Computed values

At the DFT (r2SCAN) level, magnesium zinc cadmium oxide (MgZn₂Cd₃O₆) (space group No. 8) (remark: doubtful: it includes the strain energy of another functional's geometry) shows an energy of mixing from MgZn5O6 and MgCd5O6 in the Cm structure of 15.00 meV/atom.